Compound & Symmetry & Theory & Result \\
\hline
ScZr5Ir6 & C2/m & r²SCAN & resistivity × MFP, worst axis 15.7 ×10⁻¹⁶ Ω m² \\
RhPdZnAl & P4mm & r²SCAN & resistivity × MFP, worst axis 19.9 ×10⁻¹⁶ Ω m² \\
Ti6Ir5Pt & C2/m & r²SCAN & resistivity × MFP, worst axis 23.3 ×10⁻¹⁶ Ω m² \\
Zr$_{4}$IrAl & I422 & r²SCAN & resistivity × MFP, worst axis 42.3 ×10⁻¹⁶ Ω m² \\
Y2SiSe & I41/amd & r²SCAN & resistivity × MFP, worst axis 78.9 ×10⁻¹⁶ Ω m² \\
Pd$_{2}$PtGa$_{2}$ & Cmc2$_{1}$ & r²SCAN & resistivity × MFP, worst axis 18.5 ×10⁻¹⁶ Ω m² \\
Ag$_{2}$Ga$_{4}$Al$_{3}$ & P$\bar{1}$ & r²SCAN & resistivity × MFP, worst axis 13.7 ×10⁻¹⁶ Ω m² \\
Ni$_{2}$ZnGa$_{4}$ & R$\bar{3}$m & r²SCAN & resistivity × MFP, worst axis 19.2 ×10⁻¹⁶ Ω m² \\
AuTi$_{3}$N$_{2}$ & P6$_{3}$/mmc & r²SCAN & resistivity × MFP, worst axis 11.5 ×10⁻¹⁶ Ω m² \\
Hf$_{2}$NiPt$_{5}$ & Pbam & r²SCAN & resistivity × MFP, worst axis 74.8 ×10⁻¹⁶ Ω m² \\
ScMgBi$_{2}$ & R3m & r2SCAN+rVV10 & resistivity × MFP, worst axis 26.6 ×10⁻¹⁶ Ω m² \\
Y2MnIr4Ga3 & P-4m2 & r²SCAN & resistivity × MFP, worst axis 32.0 ×10⁻¹⁶ Ω m² \\
Sr2IrAgN & P4/mmm & r²SCAN & resistivity × MFP, worst axis 29.2 ×10⁻¹⁶ Ω m² \\
RhSb$_{2}$O$_{6}$ & P4$_{2}$/mnm & r²SCAN & resistivity × MFP, worst axis 59.8 ×10⁻¹⁶ Ω m² \\
TaV$_{2}$Ru$_{3}$ & P4/mmm & r²SCAN & resistivity × MFP, worst axis 29.0 ×10⁻¹⁶ Ω m² \\
Cu$_{18}$Ga & R$\bar{3}$ & r²SCAN & resistivity × MFP, worst axis 9.37 ×10⁻¹⁶ Ω m² \\
tetragonal Al2Co2Ir2MnZr & P-4m2 & r²SCAN & resistivity × MFP, worst axis 62.7 ×10⁻¹⁶ Ω m²; degree of spin polarization of the current 94 % \\
tantalum triselenide (TaSe$_{3}$) & P2$_{1}$/m & r2SCAN+rVV10 & resistivity × MFP, worst axis 169 ×10⁻¹⁶ Ω m² \\
Ti6TaIr5 & Immm & r²SCAN & resistivity × MFP, worst axis 25.6 ×10⁻¹⁶ Ω m² \\
Y$_{2}$CoPtAl$_{4}$ & Amm2 & r²SCAN & resistivity × MFP, worst axis 24.5 ×10⁻¹⁶ Ω m² \\
WCrRh$_{6}$ & P4/mmm & r²SCAN & resistivity × MFP, worst axis 8.11 ×10⁻¹⁶ Ω m²; degree of spin polarization of the current 4 % \\
SrPtAl$_{2}$ & Cmcm & r²SCAN & resistivity × MFP, worst axis 22.9 ×10⁻¹⁶ Ω m² \\
La$_{8}$Zn$_{2}$Si & C2/m & r²SCAN & resistivity × MFP, worst axis 31.5 ×10⁻¹⁶ Ω m² \\
Ba$_{2}$PtIn$_{2}$ & C2/m & r²SCAN & resistivity × MFP, worst axis 61.9 ×10⁻¹⁶ Ω m² \\
Y$_{2}$ZrGe$_{2}$ & P4/mbm & r²SCAN & resistivity × MFP, worst axis 50.6 ×10⁻¹⁶ Ω m² \\
Sr$_{2}$Mg$_{12}$Ag$_{5}$ & R$\bar{3}$m & r²SCAN & resistivity × MFP, worst axis 20.0 ×10⁻¹⁶ Ω m² \\
Ta$_{2}$Ru$_{5}$Si & Pbam & r²SCAN & resistivity × MFP, worst axis 24.4 ×10⁻¹⁶ Ω m² \\
ZrPt$_{2}$Zn$_{2}$ & I4/mmm & r²SCAN & resistivity × MFP, worst axis 21.6 ×10⁻¹⁶ Ω m² \\
Au$_{3}$ZnSb$_{2}$ & I4/mmm & r²SCAN & resistivity × MFP, worst axis 9.48 ×10⁻¹⁶ Ω m² \\
Ca2Cu5Au5 & Pmmm & r²SCAN & resistivity × MFP, worst axis 16.6 ×10⁻¹⁶ Ω m² \\
LaYScTe$_{3}$ & P2$_{1}$/m & r2SCAN+rVV10 & resistivity × MFP, worst axis 80.5 ×10⁻¹⁶ Ω m²; degree of spin polarization of the current 14 % \\
Sc$_{4}$PtC$_{2}$ & Cmcm & r²SCAN & resistivity × MFP, worst axis 42.6 ×10⁻¹⁶ Ω m²; degree of spin polarization of the current -18 % \\